| Compound | Symmetry | Method | net magnetization [μB per atom] |
|---|---|---|---|
| Ni₃N | R3̄c, no. 167 | DFT (r2SCAN) | 0.00 |
| CaPtP | P6̄m2, no. 187 | DFT-PBEsol | 0.00 |
| SrNi₂P₂ | I4/mmm, no. 139 | DFT (r2SCAN) | 0.00 |
| Li₂HgSCl₂ | Cmc2₁, no. 36 | DFT-PBEsol | 0.00 |